HfTiNbN3 [I4mm, tetragonal]
functional: MACE-MPA-0 (machine-learned potential)
min. optical phonon freq. at Γ (imag. as negative): 92.50 cm^-1

Pt3TeS3Se2 [Cm, monoclinic]
functional: HSE06+D3(BJ)
average volume per atom: 18.4 Å³ per atom

Ag3BiS4 [I-42m, tetragonal]
functional: PBEsol
average volume per atom: 24.0 Å³ per atom

SeS [P1], +1.5% biaxial strain in the (010) plane
functional: r2SCAN+D3(BJ)
remark: doubtful: it relaxed to a cell whose proportions differ from the given one's by over 8%
energy relative to the unstrained structure: 1.975 meV atom⁻¹
mean in-plane stress σ∥ (positive = tensile): 0.817 GPa

MgTiZr2C [P4/mmm, tetragonal]
functional: r2SCAN
phonon-limited in-plane resistivity ρab at 300 K: 37.62 μΩ cm
ρph(300 K) along c: 36.05 μΩ cm
electron-phonon coupling constant λ: 0.351
electron mean free path (EMFP) at 300 K: 4.406 nm

VWO5 [P4/n, tetragonal]
functional: PBEsol
net spin moment: 0.14 Bohr magnetons per atom

HgSnSe [Cmme, orthorhombic], +1% isotropic strain within the (001) plane
functional: HISS+SOC
calculated bandgap: 0.00 eV

In2CdF4 [I4/mmm, tetragonal], +3.6% isotropic strain within the (001) plane
functional: LDA
energy relative to the unstrained structure: 14.30 meV atom⁻¹
mean in-plane stress σ∥ (positive = tensile): 3.881 GPa